Within PBEsol, Co3Ni (R-3m) (remark: without LO-TO splitting) is found to have a highest zone-center phonon frequency of 283 cm⁻¹. Within HSE06, a neutral Ti vacancy in a sheet of TiGeTe4 (36-atom cell, from the pure elements) (remark: doubtful: it includes the strain energy of another functional's geometry) is found to have a formation energy of 4.7 eV. Within r2SCAN, the Hg(Zn) defect (site 1 of 3) in magnesium zinc oxide (Mg₂Zn₅O₇) (#44) (site fraction 1/10) is found to have a substitution energy of 3.1 eV. NiPd₅Fe₂ intermetallic (#139) was studied in r2SCAN, where its density of states within about 0.4 eV of the Fermi level equals 0.701 states/eV per atom, its spin polarisation near the Fermi level equals -57.09 % and its largest spin moment on one atom equals 3.438 μB. Ca₆VS₇O (#107) was studied in HSE06, where its net magnetic moment equals 0.1 μB per atom. Within PET-OMAD-S (machine-learned potential), the neutral Va(La) defect (14-fold site) in lanthanum indium carbide (La₉In₃C₂) (#164) (relative to the pure elements, supercell of 28 atoms) is found to have a formation energy of 1.6 eV. Within PBEsol, the (100) surface plane of zirconium sulfide (Zr₃S) (#82) (slab thickness = 10.7 Å) is found to have a density of states within about 0.2 eV of the Fermi level of 1.045 states/eV per atom. Within HSE06, the As(Se) defect (site 5 of 6) in Cd₂Zn₂Se₃Te (#6) (site fraction 1/12) is found to have a calculated gap between filled and empty levels of 0.000 eV.